{"compound": "InGe₂", "space_group": "#12", "method": "HISS", "calculated energy gap [eV]": 0.00}
{"compound": "KYTe₂", "space_group": "#164", "method": "GGA-PBEsol", "calculated energy gap [eV]": 1.18}